{"compound": "an O vacancy with added 2 H near the interface of SiO2 on the polar faces of 4H-SiC", "system": "2.6 Å into the amorphous SiO2 from interface 1, the Si face, (0001), of 4H-SiC against SiO2", "method": "r²SCAN", "remark": "one site in one model; not checked against measurements", "reaction energy ΔE for passivation with H₂ molecules as the atom reservoir (ΔE < 0 if exothermic, E_F at midgap in 4H-SiC) [eV]": -0.52}